Calculated properties

rhombohedral RbCrS<sub>2</sub> [#160] by HISS → magnetic moment 0.75 μB/atom
hexagonal TiWS<sub>2</sub>Te<sub>2</sub> [#187], uniaxially strained by +2% along [11-20], zero transverse strain by r2SCAN+rVV10 → magnetic moment 0.03 μB/atom
D03 Mn<sub>3</sub>Si, uniaxially strained by -2.4% along [001] by r²SCAN → magnetic moment 0.75 μB/atom
cubic VPt [#221] by r2SCAN+SOC → magnetic moment 1.27 μB/atom
trigonal Fe<sub>7</sub>Al<sub>2</sub> [#164] by HSE → magnetic moment 2.13 μB/atom
Ti3Mn2Fe [P4/mmm], -1.5% biaxial strain in the (001) plane by r²SCAN (remark: doubtful) → magnetic moment 0.26 μB/atom
tetragonal Ba<sub>2</sub>FeO<sub>2</sub>F<sub>2</sub> [#139], lattice parameters set to Sr<sub>2</sub>FeO<sub>2</sub>F<sub>2</sub> values by LDA+U → magnetic moment 0.57 μB/atom
orthorhombic PtNO<sub>2</sub>F<sub>6</sub> [#65], pressure: 1.5 GPa by PBEsol+SOC → magnetic moment 0.02 μB/atom
tetragonal Pd<sub>5</sub>Ni [#123] by LDA → magnetic moment 0.33 μB/atom
rhombohedral SrNiMn<sub>2</sub> [#160] by LAK (remark: not the ground state) → magnetic moment 2.13 μB/atom
Co2GaGe [Fm-3m], +1.5% biaxial strain in the (001) plane by GGA-PBEsol → magnetic moment 0.30 μB/atom
L12 CrNi<sub>3</sub>, uniaxially strained by -1% along [001] by r²SCAN → magnetic moment 0.55 μB/atom
orthorhombic MnNiIrPt [#47], lattice parameters set to VNiIrPt values by r2SCAN+rVV10 → magnetic moment 1.11 μB/atom
cubic NiAl<sub>7</sub> [#225], lattice parameters set to TiAl<sub>7</sub> values by vdW-DF-C09 → magnetic moment 0.00 μB/atom
orthorhombic CoPt<sub>3</sub>O<sub>6</sub> [#65], pressure: 8 GPa by r²SCAN (remark: not the ground state) → magnetic moment 0.30 μB/atom
tetragonal ScRhNi<sub>2</sub> [#123] by GGA-PBEsol → magnetic moment 0.17 μB/atom
trigonal BaCoSiO<sub>6</sub> [#149], lattice parameters set to BaIrSiO<sub>6</sub> values by GGA-PBEsol → magnetic moment 0.33 μB/atom
Ti4WCu3 [P4/mmm] by r²SCAN → magnetic moment 0.27 μB/atom
tetragonal La<sub>2</sub>Mn<sub>2</sub>O<sub>3</sub>Te<sub>2</sub> [#139], biaxially strained by -2.4% in the (100) plane, cell otherwise fixed by TPSS → magnetic moment 0.00 μB/atom
FePtNi [I4mm] by AM05 → magnetic moment 1.27 μB/atom
tetragonal Cs<sub>2</sub>MoOBr<sub>5</sub> [#107], -1.5% biaxial strain parallel to (001) by HSE → magnetic moment 0.11 μB/atom
orthorhombic Ca<sub>2</sub>Au<sub>2</sub>CoNiP<sub>4</sub> [#21] by rVV10 → magnetic moment 0.10 μB/atom
tetragonal Mo<sub>2</sub>AlSb<sub>3</sub> [#115] by HSE → magnetic moment 0.29 μB/atom
triclinic MnCr<sub>2</sub>Se<sub>4</sub> [#2], -2% biaxial strain parallel to (001) by LDA → magnetic moment 0.00 μB/atom